an O vacancy near the interface of SiO2 on relaxed Si0.25Ge0.75(001), 0.0 Å into the amorphous SiO2 from interface 1, at a site bonded to 2 Si / r²SCAN (remark: one site in one model; shallow levels aren't counted) / stable charge from the valence band maximum to the conduction band minimum of Si0.25Ge0.75: 0.00 e